DFT results

We ran rev-vdW-DF2//r2SCAN+rVV10 on the reaction O-SiH2(NHtBu)* + NH3 → O-SiH(NH2)(NHtBu)* + H2 (co-reactant's ligand exchange; following O-H* + SiH2(NHtBu)2 → O-SiH2(NHtBu)* + tBuNH2; the grafted Si is bonded to one O of the surface) on α-cristobalite SiO2(101) with a single-silanol surface concentration of 4.9 × 10¹⁴ cm⁻² (1.63 nm² supercell) (remark: r2SCAN+rVV10 missed its lab check on barriers; a higher saddle may lie on the way) and found that its energy barrier relative to the adsorbed reactants is 1.44 eV and its transition-state energy relative to the separated reactants is 0.79 eV. When the etch step (*Ge)(*GeH)Ge(OH)2 + H2O(g) → (*GeH)Ge(OH)3 + *GeH (H2O breaking the Ge-Ge back bond; once the site has reacted with 1 H2O) on Ge(110):H (1 H per top Ge) (1.36 nm² surface cell) is calculated with rev-vdW-DF2//r2SCAN+rVV10 (remark: r2SCAN+rVV10 missed its lab check on barriers), the activation barrier relative to the adsorbed reactants is 0.93 eV, the transition-state energy relative to the separated reactants is 0.48 eV and the reverse barrier is 0.83 eV. We ran rev-vdW-DF2//r2SCAN+rVV10 on the etch step I2(g) → I (on a further Si) + I (on a further Si), with the surface's Si-Si parted, and Si-H formed (the first reaction of I2 near the Si-Si back bond of (*Si)3SiI) on Si(111):H (1 H per top Si) (1.15 nm² surface cell) (remark: r2SCAN+rVV10 missed its lab check on barriers; another bond may react more easily) and found that its activation barrier relative to the adsorbed reactants is 0.97 eV, its transition-state energy relative to the separated reactants is 0.55 eV, its reverse barrier is 0.31 eV and its largest energy rise from any state to a later one on the reaction profile (overall barrier) is 0.97 eV. We ran RPBE//r2SCAN+rVV10 on the reaction N-H* + Al(OiPr)3 → N-Al(OiPr)2* + iPrOH (first ligand exchange) on β-Si3N4(0001) with NH2 at 6.0 × 10¹⁴ cm⁻² and NH at 6.0 × 10¹⁴ cm⁻² (1.50 nm² supercell) (remark: r2SCAN+rVV10 missed its lab check on barriers) and found that its energy barrier relative to the adsorbed reactants is 1.17 eV, its transition-state energy relative to the separated reactants is 0.61 eV and its reverse energy barrier from the product state before desorption is 0.35 eV.